First-principles data

Q: What does PW91 give for MgNb2O9Pb3 (space group P-3m1, no. 164) (remark: doubtful: it includes the strain energy of another functional's geometry)?
A: The heat of formation is -2.13 eV per atom.

Q: What does GGA-PBE give for CdHgPbS5Sn2 (space group I4mm, no. 107)?
A: The heat of formation is -0.37 eV per atom.

Task: estimate the r²SCAN result for Al4HfZrO10 (space group Amm2).
Answer: heat of formation -3.46 eV per atom

Q: What does AM05 give for HfO8SiSn2 (space group Immm, no. 71) (remark: doubtful: it includes the strain energy of another functional's geometry)?
A: The heat of formation is -2.23 eV per atom.

Q: What does SevenNet-l3i5 (machine-learned potential) give for LaYAl2O6 (space group I-42m)?
A: The heat of formation is -3.28 eV per atom.

Q: What does r²SCAN give for HfSe6TiZr (space group P3m1, no. 156) (remark: doubtful: it includes the strain energy of another functional's geometry)?
A: The heat of formation is -1.44 eV per atom.

Task: estimate the RPBE result for STe2Zr3 (space group R32, no. 155).
Answer: heat of formation -0.99 eV per atom

Q: What does PBE+D3(BJ) give for GaInSeTe (space group P3m1, no. 156)?
A: The heat of formation is -0.36 eV per atom.

Q: What does GGA-PBEsol give for BaIn4 (space group I4/mmm, no. 139)?
A: The heat of formation is -0.39 eV per atom.

Task: estimate the GGA-PBEsol result for Ni2Si (space group Pnma).
Answer: heat of formation -0.63 eV per atom
In experiments on it, the formation enthalpy is -33.6 kcal/mol (δ, orthorhombic).

Task: estimate the PET-OMat-S (machine-learned potential) result for Fe4HfMo (space group P6_3mc, no. 186).
Answer: heat of formation -0.11 eV per atom

Q: What does PET-OMat-S (machine-learned potential) give for PdPt5Si3 (space group C2, no. 5)?
A: The heat of formation is -0.71 eV per atom.

Q: What does GGA-PBE give for MnPdSi (space group P-62m, no. 189) (remark: doubtful: it includes the strain energy of another functional's geometry)?
A: The heat of formation is -0.38 eV per atom.

Task: estimate the GGA-PBEsol result for GeO4Si (space group F222, no. 22) (remark: doubtful: it includes the strain energy of another functional's geometry).
Answer: heat of formation -2.15 eV per atom

Q: What does optB88-vdW give for NiPtTe2 (space group P-3m1, no. 164) (remark: doubtful: it includes the strain energy of another functional's geometry)?
A: The heat of formation is -0.02 eV per atom.

Task: estimate the PBE+D3(BJ) result for α-NaS (remark: doubtful: it includes the strain energy of another functional's geometry).
Answer: heat of formation -0.96 eV per atom
Experimentally, it has a formation enthalpy of -48.1 kcal/mol (298 K).

Task: estimate the GGA-PBE result for Ga2InMn9 (space group P-62m, no. 189) (remark: doubtful: it includes the strain energy of another functional's geometry).
Answer: heat of formation 0.19 eV per atom

Task: estimate the r²SCAN result for AlAs3Ga2 (space group Imm2, no. 44).
Answer: heat of formation -0.51 eV per atom

Task: estimate the GGA-PBE result for Al2GaO8ScSi (space group Cm, no. 8).
Answer: heat of formation -2.69 eV per atom

Task: estimate the LDA result for thenardite (Na2O4S).
Answer: heat of formation -2.15 eV per atom
Measurements on it find a formation enthalpy of -1387 kJ/mol, or -2.054 eV/atom (thenardite).

Task: estimate the r²SCAN result for C2N2Nb3Ta (space group I4/mmm, no. 139).
Answer: heat of formation -0.90 eV per atom

Task: estimate the PET-MAD-S 1.6+D3(BJ) (machine-learned potential) result for CdCs3F9Pb2 (space group P-3m1, no. 164).
Answer: heat of formation -2.75 eV per atom

Task: estimate the r²SCAN result for a 2D form of OSn (space group Pmn2_1, no. 31) (1-layer slab) (remark: doubtful: it includes the strain energy of another functional's geometry).
Answer: heat of formation -1.31 eV per atom

Q: What does MACE-MPA-0 (machine-learned potential) give for Na8O12Sn3Ti (space group C2, no. 5)?
A: The heat of formation is -2.02 eV per atom.

Q: What does GGA-PBEsol give for CdSb2Sn (space group P3m1, no. 156)?
A: The heat of formation is 0.06 eV per atom.

Q: What does LDA give for a sheet of Fe2PBr (space group P4mm) (1 layer) (remark: doubtful: it includes the strain energy of another functional's geometry)?
A: The heat of formation is -0.02 eV per atom.

Task: estimate the GGA-PBEsol result for a 2D form of AlGaIn4Se6 (remark: doubtful: it includes the strain energy of another functional's geometry).
Answer: heat of formation -0.51 eV per atom

Task: estimate the GGA-PBE result for HfNbO8Zr2 (space group I-42m, no. 121).
Answer: heat of formation -3.16 eV per atom

Task: estimate the GGA-PBE result for TaVNb2Se10 (space group Pm) (remark: doubtful: it includes the strain energy of another functional's geometry).
Answer: heat of formation -0.36 eV per atom

Task: estimate the LDA result for SrCa2AsBr3 (space group P4/mmm).
Answer: heat of formation -2.02 eV per atom

Task: estimate the GGA-PBE result for CoFe5Rh4 (space group P4/m, no. 83).
Answer: heat of formation -0.03 eV per atom

Q: What does r²SCAN give for In3O6Y (space group Pm, no. 6)?
A: The heat of formation is -2.28 eV per atom.